Computed values

At the r²SCAN level, Cu6Sn5 (C2/c) (η′-phase structure, axes b < c < a, β = 98°, in shear on (110) along [1-10], other stresses relaxed) (remark: not checked against measurements; earlier instabilities weren't tested) shows an engineering shear strain at the peak stress of 17.5 %.

According to HSEsol, the complex formed by Y substituting for Hf and Nb substituting for Hf in monoclinic HfO2 (lowest-energy configuration for each charge state) (remark: not checked against measurements) has a transition level above valence band (+1/0) of 0.25 eV, a pressure coefficient of the transition level's height above the valence band (+1/0) of 7 meV/GPa and a pressure coefficient of the transition level's depth below the conduction band (+1/0) of 4 meV/GPa.

At the HSE level, Os on Zr's site in monoclinic ZrO2 (P21/c) (charge -3, spin 1/2, about C1 symmetry, nucleus: Zr with 7 O at 2.06 to 2.22 Å, 3.55 Å from the atom with the most spin) (remark: not checked against measurements; this charge is never the stable one) shows a quadrupole coupling eQVzz/h of ⁹¹Zr of -18.0 MHz and a field-gradient asymmetry η of 0.45.

At the ωB97M(2) with measured sublimation enthalpies level, the reaction Cu(hfac)2(g) + HCOOH(g) → Cu(s) + 2 Hhfac(g) + CO2(g) (Hhfac: hexafluoroacetylacetone (enol), hfac: hexafluoroacetylacetonate) (remark: the same calculation in ωB97M-V missed its lab check) shows a reaction enthalpy at 298 K of -0.90 eV.

According to r²SCAN ΔSCF, a Zn atom (neighbours O at 1.89, 1.91 and 1.94 Å; nearest metal Zn at 2.71 Å; 1.85 Å from the defect) at an O vacancy (charge +2; the missing O was bonded to 4 Zn; nearest metals Zn at 1.9 Å, Zn at 1.9 Å, Zn at 2.1 Å, Zn at 2.3 Å and Zn at 3.4 Å) in non-crystalline In-Zn oxide of metal composition In:Zn = 1:5 (remark: not checked against measurements; a learned potential made the glass; includes a lasting rearrangement of the glass; without the cell's charged background, about 0.2 eV higher per unit of positive charge) has a core-level Zn 2p binding-energy shift (relative to its element's mean in the defect-free film) of 0.80 eV.

At the ωB97X-D3(BJ) level, the prereaction complex for the ligand exchange MoBr4(g) + SiH2I2(g) → MoBr3I(g) + SiH2BrI(g) (in the S = 1 spin state) shows a Si-Br distance (bond that the reaction forms) of 3.48 Å and a Si-Br Mayer bond order (bond that the reaction forms) of 0.04.

At the r²SCAN+rVV10 level, a free-standing (001) film of 10 cation layers cut from rutile (P42/mnm) TiO2 (2×2 cell, with 2 × (O replaced by 2 Cl) on each face per 84 Å² cell) (remark: not checked against measurements) shows a mean bond length of Cl bound to 1 cation (at the surface) of 2.26 Å, a mean Bader charge of Cl bound to 1 cation (at the surface) of -0.59 e, a mean bond length of O bound to 2 cations (at the surface) of 1.82 Å and a mean Bader charge of O bound to 2 cations (at the surface) of -1.06 e.

According to r²SCAN, an In atom (bonded to 6 O at 2.10 to 2.47 Å) in amorphous InGaZnO_x (In/Ga/Zn molar ratio 2/3/1) (pristine structure from quench run 3) (remark: such values missed their lab check, which had only other elements; a learned potential made the glass; the sign means little, as η is near 1) has a quadrupole coupling C_Q of ¹¹⁵In of -287 MHz and a field-gradient asymmetry η of 0.98.

At the rev-vdW-DF2 level, the band of the bend of CH bonded to two C and Ru (mixed with the C-C stretch of CH bonded to two C and Ru; the 3rd highest in wavenumber of 6 such; 2 modes per cell) at the reacting site before the step O-Ru(C5H5)(CO)2* + H2O → O-Ru(OH)(CO)2* + CpH (earlier: RuCpEt(CO)2 binds at O-H and loses Et as C2H6) on α-cristobalite SiO2(101) slab bearing 4.9 single silanols (≡Si-OH) per square nanometer of surface (1.6 nm² supercell) (remark: not checked against measurements) shows an infrared intensity (per cell, field normal to the surface) of 0.6 km/mol.

At the rev-vdW-DF2//r²SCAN+rVV10 level, the reaction Hf* + F* + C2H6(g) → Hf(C2H5)* + HF(g) at a top Hf atom (originally bonded to 6 F) on HfF4(-111) facet (surface unit cell of 1.78 nm²) (remark: not checked against measurements) shows a reaction energy of the ligand's uptake of 2.35 eV.

At the harmonic transition-state theory on RPBE//rev-vdW-DF2 level, H elimination from adsorbed cyclo[CH2CH2CH2CH2CH2CH2] to cyclo[CH2CH2CH2CH2CH2CH]* and H* on the tetragonal MoSi2(110) surface terminated by both Mo and Si shows a log10 of the backward rate constant in s⁻¹ (300 °C, per site at unit coverages) of 9.5 and a log10 of the reaction probability per collision from the gas (300 °C) of -14.4.

According to r²SCAN+rVV10, a near-interface Ga dangling bond with three N back-bonds at SiO2 on both polar faces of Al0.25Ga0.75N (0.6 Å into the Al0.25Ga0.75N from interface 1, the metal face, (0001), of Al0.25Ga0.75N against SiO2, total charge 0, reaction: Ga• + H2 → Ga-H + H) (remark: one path at one site in one model; not checked against measurements) has a reaction energy from separated reactants to separated products of 1.26 eV.

According to PBE0-D3(BJ)/SMD//B3LYP-D4, the aqueous In(OH)2(H2O)-AsH2 + OH⁻ reaction (In–As cleavage, InAs cluster model) (hydrolytic pathway, 1 M etchant, 6 added explicit waters) (remark: this method missed its lab check; the change with temperature is unreliable; the metal has fewer neighbors than in many solids, so may react far more easily than its film; the metal may hold too few waters; ωB97M-V's barriers on metals are below measured ones) has a log10 of the Eyring rate per bond in s⁻¹ (80 °C, 1 mol/L of etchant) of -3.2.

According to LC-ωPBE-D3(BJ)/SMD//B3LYP-D4, the formation of SiF4 and SbH3 from HF and SiF3(SbH2) in aqueous solution (undissociated solutes at 1 mol L⁻¹ in pure water, no explicit solvent molecules) (remark: checked against only a few measurements; the continuum hydrates HF too weakly) has a Gibbs energy of reaction at 25 °C of -86.8 kJ/mol.

At the r²SCAN with half a core hole level, an O atom (neighbours Ga at 1.83 Å (which has 4 O), Ga at 1.89 Å (5 O), In at 2.14 Å (5 O)) in non-crystalline In-Ga oxide of metal composition In:Ga = 1:5 (defect-free, melt-quenched sample 4, broadened by 1 eV, energy scale aligned to the experimental peak of ZnO) (remark: not checked against measurements; a learned potential made the glass) shows a peak cross-section of the O K-edge absorption (1st of 3 peaks) of 1.02 Mb, a peak cross-section of the O K-edge absorption (2nd of 3 peaks) of 0.73 Mb and a peak cross-section of the O K-edge absorption (3rd of 3 peaks) of 0.74 Mb.

According to r²SCAN-D4//ωB97X-D3(BJ), the gas-phase reaction Ru(C2H5)Cp(CO)2 + C6H5OH → Ru(OC6H5)Cp(CO)2 + C2H6 (second reactant: a molecular model of a phenolic hydroxyl; surface modeled: an oxidised carbon mask, or a resist) (remark: not checked against measurements) has a transition-state enthalpy at 298 K (relative to the separated reactants, singlet path, step 2 of 2) of 91.0 kJ/mol.